Calculated properties

Ga2Co2Sr in I4/mmm; r2SCAN meta-GGA; real part of the dielectric constant at a wavelength of 633 nm: -1.6; imaginary permittivity ε″ at 633 nm: 17